{"compound": "monoclinic zirconia", "system": "N replacing O next to Nb replacing Zr, charge 0, on the O site with 4 Zr at 2.15 to 2.27 Å", "method": "r2SCAN", "remark": "such values missed their lab check, which had only other elements", "initial-state shift in Zr 3d core-electron binding energy (ΔCEBE) from its perfect-crystal value, for a single atom 2.7 Å from the defect center [eV]": -0.20, "initial-state shift in Zr 3d core-electron binding energy (ΔCEBE) from its perfect-crystal value, for a single atom 2.8 Å from the defect center [eV]": -0.18, "initial-state shift in Zr 3d core-electron binding energy (ΔCEBE) from its perfect-crystal value, for a single atom 3.1 Å from the defect center [eV]": -0.07, "initial-state shift in Zr 3d core-electron binding energy (ΔCEBE) from its perfect-crystal value, for a single atom 4.6 Å from the defect center [eV]": 0.12}